Calculated properties

Formula; Space group; System; Functional; Remark; Result
gaseous PtS2; -; name: platinum disulfide; ωB97M-V//ωB97X-D3(BJ); "not checked against measurements; spin-contaminated"; "IP_vert 9.65 eV; electron affinity at the fixed neutral geometry 3.14 eV; EA (adiabatic) 3.17 eV; VDE of the anion 3.28 eV"
otherwise clean Si(001)-2×1, strained by −3.0% in its plane; -; reaction H* + H* → H2(g) (recombinative desorption) at neighbouring atoms of two dimers in one row (Si-H and Si-H), 2.22 nm² cell; r²SCAN+rVV10; a state with two lone dangling bonds may have a lower, spin-polarized form; ZPE contribution to the reaction energy, taken to the separated products -0.16 eV
third transition state in the aqueous cleavage of the Zr-O bond of Zr(OH)3-OSi(OH)3 (a cluster model of a silicate of Zr) by HF with H3O⁺; -; "3 further explicit waters, etchant at 1 mol/L, its parts already together, a path on which the metal first binds the new group; at this point: Zr-O breaks"; B3LYP-D4/C-PCM; -; "interatomic distance r(Zr-O) for the bond to the departing group 3.339 angstrom; magnitude of the imaginary frequency ν‡ 63 cm⁻¹"
Al on Ga's site with added F near the interface of amorphous SiO2 on amorphous InGaZnO4 (model 2); -; 4.1 Å into the amorphous InGaZnO4 from interface 1; DFT-HSE06; one site in one model; total spin magnetisation in charge state -1 0.00 Bohr magnetons
amorphous Si-O-C network in which 9% of the atoms are C and none are H (model stoichiometry Si₄₂C₁₀O₆₄); -; reaction Si-O + NH3 → Si-NH2 + H-O of one molecule with one Si-O bond, at one 1.68 Å bond picked for a low transition state and for a low product, with the attacked Si bonded to 3 O and 1 C, and the leaving O to 2 Si at an angle of 125° to the bond, at the transition state; r²SCAN+rVV10; the glass is a bond-switching model; "net atomic charge on the attacked Si (Bader) 3.05 e; Bader effective charge of the departing O atom -1.54 e; net atomic charge of the molecule's N from Bader analysis -1.49 e; q_Bader(transferred H) 0.57 e"
alpha-tellurium(IV) oxide; P4₁2₁2; As-on-Te substitution (As_Te); DFT-HSE06; "the host's gap may be too narrow; not checked against measurements"; "charge-state transition level (1-/1+) referenced to the VBM 1.43 eV; charge-state transition level (1-/1+) under the CBM 2.78 eV"
rutile TiO2 with 1 Al for Ti and 1 F for O in 8 formula units; -; lowest arrangement found, (110) film at -2% biaxial strain, space group Cm; r²SCAN+rVV10; not checked against measurements; "energy of the strained cell relative to the stress-free cell 46.6 meV per formula unit; ⟨σ∥⟩ (tension positive) -12.5 GPa"
polar orthorhombic (Pca21) HfO₂ with Mg on 3.12% of the cation sites and compensating vacancies on 1.56% of the O sites; -; (111) film at +2% biaxial strain, one quasi-random Hf31MgO63 cell, uniform polarization reversal with the polar and spacer layers swapping roles; r²SCAN+rVV10; -; "mean anion shift relative to the cation sublattice 0.507 angstrom; Z* of an anion averaged over its travel -1.94 e"
gaseous Zn(NH2)2⁺; -; doublet, cation of: diamidozinc; ωB97X-D3(BJ); -; "zero-point energy 1.335 eV; lowest harmonic vibrational frequency 135 cm⁻¹; harmonic wavenumber of the highest-frequency mode 3639 cm⁻¹"
α-cristobalite SiO₂(101) slab with single (Q3) silanols at a coverage of 4.9 nm⁻²; -; "O atom (in C4H12NO3Si; bonded to H and O; donating an H bond to O) of the adsorbed product of the step O-SiMe2(NMe2)* + O3 → O-SiMe(NMe2)(CH2-OOOH)* (earlier: SiMe2(NMe2)2 binds at O-H and loses NMe2 as HNMe2), coverage 0.61 per nm²"; HSE06 ΔSCF on r²SCAN+rVV10 geometries; "not checked against measurements; the product may have lower forms; less sure, as electrons probably drifted into a level that the hole pulls down"; chemical shift ΔEb of the oxygen 1s binding energy relative to oxygen bonded to oxygen in O₃ vapour -2.10 eV
Mo(110) surface with a 1/2 ML (2×1) oxygen overlayer in threefold sites; -; Ge atom (bonded to 4 H) of intact adsorbed GeH4, coverage 0.89 per nm²; PBEsol ΔSCF on r²SCAN+rVV10 geometries; "its lab check passed, but had no case like this; a 3p hole stands in for the 3d one; at best metastable, as a reacted form is lower"; Fermi-referenced Ge 3d5/2 XPS binding energy calibrated to a single measured peak 30.11 eV
In-Ga-Zn oxide (amorphous, 2:1:2 metal atomic ratio); -; "O atom (bonded to 2 In and 2 Zn; 2.48 Å from the defect) at an O vacancy (charge +2; the missing O was bonded to 3 In; nearest metals In at 2.5 Å, In at 2.5 Å, In at 2.5 Å, In at 3.3 Å and Zn at 3.4 Å)"; DFT-r2SCAN; "not checked against measurements; a learned potential made the glass; includes a lasting rearrangement of the glass; without the cell's charged background, about 0.2 eV higher per unit of positive charge; with the core hole its sign may differ"; "initial-state O 1s core-level binding energy shift relative to the O average in the defect-free film 0.05 eV; O 1s binding energy shift in the initial-state approximation, relative to the same atom without the defect -0.07 eV"
rutile TiO2; P42/mnm; interstitial As; r²SCAN with HSE06 band edges; "a lower state may be missing; a charge may not be stable; the host's gap is unsure"; "charge-state transition level (1+/3+) referenced to the VBM 3.16 eV; charge-state transition level (1+/3+) under the CBM 0.21 eV"
P on an Al site at the Σ9 (221)[11̄0] symmetric tilt grain boundary of CsCl-structured RuAl; -; one solute atom per 0.80 nm²; DFT-PBEsol; not checked against measurements; segregation energy at the most stable site, relative to a substitutional site in bulk RuAl (negative = favorable segregation) -0.59 eV
monoclinic vanadium diphosphide; C2/m; -; RPBE//rev-vdW-DF2; not checked against measurements; ΔfH at T = 298 K, harmonic, referenced to V(s) + black P -0.610 eV atom⁻¹
aqueous cleavage of the Si-H bond of Si(SiH3)3-H (a cluster model of silicon) by water (helped by ethylenediamine); -; 3 further explicit waters, etchant at 1 mol/L, associative path; PBE0-D3(BJ)/SMD//B3LYP-D4; this method missed its lab check; "free energy of activation ΔG_act (25 °C, max. rise from reactants or any prior minimum) 83.2 kJ mol⁻¹; per-bond log10 TST rate (rate in s⁻¹) for 1 M etchant at T = 25 °C -1.8"
SiHN(C(CH₃)(NCH(CH₃)₂))(CH(CH₃)₂)* → SiN(C(CH₃)(NCH(CH₃)₂))(CH(CH₃)₂)* + H* on Si-terminated NiSi₂(111); -; -; rev-vdW-DF2; -; "length of the breaking Si-H bond in the transition state 1.95 angstrom; rigid-slab imaginary frequency at the first-order saddle point, given as a positive number 739 cm⁻¹; total net Bader charge of the adsorbed species in the TS geometry -0.39 e; ΔZPE‡ (forward) -0.08 eV"
wurtzite aluminium nitride; -; diffusion of the Sc_Al-V_Al complex, path: the lowest for long-range travel within one plane, charge -3; DFT-r2SCAN; not checked against measurements; activation energy for migration 2.50 eV
C₆H₆ adsorbate layer on the mixed Mo–N termination of β-Mo₂N(001); -; 1.62 nm² cell; rev-vdW-DF2; not checked against measurements; "ΔE_ads per adsorbate (mean, 0.6 nm^-2, negative = exothermic) -2.56 eV; ΔE_ads per adsorbate (mean, 1.2 nm^-2, negative = exothermic) -2.58 eV; ΔE_ads per adsorbate (mean, 1.9 nm^-2, negative = exothermic) -2.58 eV; ΔE_ads per adsorbate (mean, 2.5 nm^-2, negative = exothermic) -2.18 eV"
vacant O site near the boundary between Al₂O₃ and GaN(0001); -; 2.9 Å into the amorphous Al2O3 from interface 2, the N face, (000-1), of GaN against Al2O3, at a site bonded to 3 Al; DFT-r2SCAN; "one site in one model; a metastable level in HSE06; the same calculation in HSE06 missed its lab check"; trap energy ET − EV for the +1/0 transition, with respect to the GaN valence band 0.84 eV
amorphous InGaZnO₄ (a-InGaZnO₄); -; "O atom (bonded to 1 In and 2 Ga; 2.76 Å from the defect) at interstitial H (charge -1; as H on metal; nearest metals Zn at 1.7 Å, Ga at 1.9 Å, In at 3.0 Å, In at 3.3 Å and Zn at 3.4 Å)"; HSE06 on r²SCAN geometries; "such values missed their lab check; a learned potential made the glass; usually not the lowest form at this charge"; ¹⁷O QCC (C_Q) 6.08 MHz
the aqueous conversion of [NbOF3(H2O)2] (octahedral, singlet) to [NbOF3(H2O)3] (pentagonal bipyramidal, singlet); -; balanced by liquid water; ωB97M-V/SMD//B3LYP-D4 with 12 explicit outer waters and a learned potential's vibrations; "not checked against measurements; unsure by about 10 kJ/mol"; ΔG⦵ at 25 °C 23.0 kJ mol⁻¹
tetragonal (P42/nmc) HfO2 with Gd on 6.25% of the cation sites and Nb on 6.25% of the cation sites; -; stress-free, one quasi-random Hf28Gd2Nb2O64 cell; DFT-PBEsol; "not checked against measurements; the tetragonal cell is distorted, and is tetragonal only on average"; ε∞ (mean) 5.22
cubic CdNa₂Pb; F4̄3m; r2SCAN structure; r²SCAN + SOC; -; ρ₀λ product (constant mean free path approximation) 71.0 ×10⁻¹⁶ Ω m²
bare Ge(100) slab with p(2×2) buckled dimer rows; -; etch step CH3Cl(g) → CH3 (on 1 Ge) + Cl (on 1 Ge) (CH3Cl breaking its C-Cl bond), 1.28 nm² cell; r²SCAN+rVV10; not checked against measurements; "adsorption energy before reaction (negative if bound) -0.56 eV; energy of the product relative to the separated reactants -2.38 eV"
an N vacancy near the interface of Si3N4 on Si(001); -; 3.7 Å into the amorphous Si3N4 from interface 1, at a site bonded to 3 Si; DFT-HSE06; "one site in one model; this method missed its lab check"; A_iso(29Si) of the atom with the highest spin population, q = 0 -509.2 MHz
LiIrGa2; Fm-3m; r2SCAN structure; PBEsol + Boltzmann transport with a constant mean free path; the same calculation in r2SCAN missed its lab check; ordinary RH (295 K, B → 0) 0.279 ×10⁻¹⁰ m³/C
3C-carborundum; -; H–N defect pair (Hᵢ–N_C), in its lowest form at each charge; DFT-r2SCAN; "the pair may not be bound; not checked against measurements"; "charge-state transition level (0/2+) referenced to the VBM 0.76 eV; shift per unit pressure of the (+2/0) defect level measured from the valence band edge, ET − EV -1 meV/GPa; linear pressure coefficient of E_CBM − ε(+2/0) -2 meV/GPa"
reaction SnH₂(OH)₂(g) + e⁻ → SnH(OH)₂⁻(g) + H(g); -; -; PBE0-D3(BJ)//ωB97X-D3(BJ); not checked against measurements; thermochemical threshold at 0 K 0.67 eV
gas-phase dissociative ionization e⁻ + Ru(acac)2(CO)2 → Ru(acac)(CO)2 + acac⁺ (rearranged) + 2 e⁻; -; acac: acetylacetonato; ωB97M-V//ωB97X-D3(BJ); not checked against measurements; thermochemical threshold at 0 K 11.48 eV
wurtzite GaN co-doped with Zn (16.7% of cation sites) and Si (16.7% of cation sites); -; (0001) film at -2% biaxial strain, one quasi-random Ga32Zn8Si8N48 cell, single domain; DFT (LDA); not checked against measurements; "piezoelectric tensor component e33 0.57 C/m2; piezoelectric tensor component e31 -0.66 C/m2; piezoelectric tensor component e15 -0.42 C/m2; effective thin-film piezoelectric coefficient e31,f -0.81 C/m2"
CCH₂CHC adsorbed on Ir(211) with an O precoverage of 3.7 nm⁻²; -; 1.09 nm² cell; rev-vdW-DF2; -; "nearest-neighbour C_ads–Ir_surf distance 1.94 angstrom; longest C–C bond in the adsorbed species 1.51 angstrom; longest C–H bond in the adsorbed species 1.11 angstrom"